DFT results

SevenNet-0 (machine-learned potential) gives the neutral Cu interstitial in Pb6SSe3Te2 in P3m1 (48-atom supercell, referenced to the pure elements) a formation enthalpy of 0.50 eV.
GGA-PBE gives a neutral O vacancy (6-fold site) in orthorhombic SrCuO2 (32-atom supercell, referenced to the pure elements) (remark: doubtful: it includes the strain energy of another functional's geometry) a formation enthalpy of 4.06 eV.
r2SCAN+D3(BJ) gives a neutral Se antisite on the Sn site (site 4 of 4) in Sn4S7Se in P1 (24-atom supercell, referenced to the pure elements) a formation enthalpy of 2.51 eV.
PBE+D3 gives the neutral H interstitial in phenacite-type Ge3N4 (28-atom supercell, Ge-rich conditions) (remark: doubtful: it includes the strain energy of another functional's geometry) a formation enthalpy of 1.64 eV.
LDA gives a neutral Ga vacancy (site 1 of 3) in InGa3Al2N6 in Cm (36-atom supercell, referenced to the pure elements) a formation enthalpy of 8.03 eV.
WC predicts that a neutral Na vacancy (site 3 of 3) in Na5AgF6 in P2/m (24-atom supercell, referenced to the pure elements) (remark: doubtful: it includes the strain energy of another functional's geometry) has a formation enthalpy of 4.39 eV.
r2SCAN+D3(BJ)-ATM gives a neutral O vacancy (3-fold site) in ferroelectric orthorhombic HfO2 (24-atom supercell, O-rich conditions) (remark: doubtful: it includes the strain energy of another functional's geometry) a formation enthalpy of 6.95 eV.
PET-OMat-S (machine-learned potential) gives a neutral Ti antisite on the Hf site in Hf3TiN4 in Pm-3m (32-atom supercell, referenced to the pure elements) a formation enthalpy of 0.11 eV.
r²SCAN predicts that a neutral Ru vacancy in RuAl2 in I4/mmm (27-atom supercell, Al-rich conditions) (remark: doubtful) has a formation enthalpy of 0.96 eV.
GGA-PBE predicts that a neutral Mo vacancy in SiMoN2 in P3m1 (36-atom supercell, referenced to the pure elements) has a formation enthalpy of 3.68 eV.
PET-OMat-S (machine-learned potential) predicts that a neutral S antisite on the Hg site (site 2 of 3) in Cd3Hg3SSe5 in P3m1 (36-atom supercell, referenced to the pure elements) has a formation enthalpy of 1.84 eV.
PET-MAD-S 1.6 (machine-learned potential) gives a neutral Pt self-interstitial in TaPtSe4 in P-3m1 (24-atom supercell, referenced to the pure elements) (remark: doubtful: it includes the strain energy of another functional's geometry) a formation enthalpy of 1.01 eV.
PET-OMat-S (machine-learned potential) predicts that a neutral Si-on-Ge antisite (site 3 of 3) in GeSi3 in P3m1 (48-atom cell, Si-rich) has a formation enthalpy of 0.05 eV.
LDA predicts that a neutral Ga vacancy in InGa2P3 in I-4m2 (30-atom cell, from the pure elements) (remark: doubtful: it includes the strain energy of another functional's geometry) has a formation enthalpy of 4.54 eV.
GGA-PBE predicts that a neutral C vacancy in Nb2AlC MAX phase in P63/mmc (32-atom supercell, referenced to the pure elements) has a formation enthalpy of 2.51 eV.
LDA predicts that a neutral Ti vacancy (next to 4 C and 2 N) in Ti2CN in P4/mmm (referenced to the elemental phases, 32 atoms per supercell, biaxial ε_∥ = +1% in (001)) (remark: doubtful: it includes the strain energy of another functional's geometry) has a formation enthalpy of 7.28 eV.
LDA gives a neutral Si vacancy (next to 3 C and 1 Si) in SnSi4C in P3m1 (biaxially strained by -1.6% in the (0001) plane (ordered-cell indices), supercell of 24 atoms, chemical potentials of the pure elements) (remark: doubtful: it includes the strain energy of another functional's geometry) a formation enthalpy of -0.45 eV.
MACE-MPA-0 (machine-learned potential) predicts that a neutral Si vacancy (site 3 of 5) in SiGe in Cm (30-atom supercell, Ge-rich conditions) has a formation enthalpy of 2.12 eV.
LDA gives the neutral Cu interstitial in ZnSiN2 in P3m1 (36-atom supercell, referenced to the pure elements) (remark: doubtful: it includes the strain energy of another functional's geometry) a formation enthalpy of 2.01 eV.
SevenNet-l3i5 (machine-learned potential) predicts that a neutral Ga antisite on the As site (site 6 of 7) in Ga4Al3As7 in R3m (56-atom supercell, referenced to the pure elements) has a formation enthalpy of 2.27 eV.
GGA-PBEsol predicts that a neutral Si-on-Ge antisite (site 2 of 2) in SiGe5N8 in I-4 (28-atom cell, from the pure elements) has a formation enthalpy of -2.44 eV.
r²SCAN predicts that a neutral Sc vacancy (site 2 of 2) in Sc4InN5 in R-3m (30-atom supercell, referenced to the pure elements) (remark: doubtful: it includes the strain energy of another functional's geometry) has a formation enthalpy of 10.26 eV.
r²SCAN gives a neutral Ni vacancy in Ni3RuSi8 in Pm-3m (24-atom supercell, referenced to the pure elements) a formation enthalpy of 2.46 eV.
MACE-MPA-0 (machine-learned potential) gives a neutral Mg vacancy in MgZnO2 in P-4m2 (32-atom supercell, referenced to the pure elements) a formation enthalpy of 6.81 eV.
GGA-PBE gives a neutral Zr-on-Hf antisite in HfZrO4 in P-4m2 (24-atom cell, from the pure elements) (remark: doubtful) a formation enthalpy of 0.27 eV.
PET-OMat-S (machine-learned potential) predicts that a neutral S antisite on the Se site (next to 2 Sn and 1 Zr) in ZrSnS2Se2 in Pm (24-atom supercell, referenced to the pure elements) (remark: doubtful: it includes the strain energy of another functional's geometry) has a formation enthalpy of -0.19 eV.
PBE+D3 gives a neutral Ga vacancy (site 2 of 2) in AlGaP2 in P3m1 (32-atom supercell, referenced to the pure elements) (remark: doubtful: it includes the strain energy of another functional's geometry) a formation enthalpy of 4.33 eV.
GGA-PBEsol predicts that the neutral F interstitial in wurtzite BeO (36-atom supercell, Be-rich conditions) has a formation enthalpy of 3.96 eV.
r²SCAN gives a neutral Si vacancy (next to 2 Mo, 5 Si and 3 W) in WMo2Si6 in C222 (36-atom supercell, referenced to the pure elements) a formation enthalpy of 1.31 eV.
LDA predicts that a neutral B vacancy (site 3 of 3) in hP12-WB2 in P63/mmc (48-atom cell, B-rich) (remark: doubtful: it includes the strain energy of another functional's geometry) has a formation enthalpy of 0.30 eV.
SCAN predicts that a neutral In antisite on the Ga site (site 1 of 4) in InGaN2 in P3m1 (48-atom supercell, referenced to the pure elements) (remark: doubtful: it includes the strain energy of another functional's geometry) has a formation enthalpy of 0.80 eV.
GGA-PBE predicts that a neutral Se antisite on the Ta site in WTaS3Se in P3m1 (24-atom supercell, referenced to the pure elements) (remark: doubtful: it includes the strain energy of another functional's geometry) has a formation enthalpy of 5.30 eV.